tetragonal Cs3TeO4F in I4/mcm, no. 140 / DFT-PBEsol / atomic volume 23.1 Å³ per atom
trigonal Pt2TiS3Se3 in P3m1, no. 156, +1.6% equibiaxial strain in (0001) / rev-vdW-DF2 / atomic volume 20.4 Å³ per atom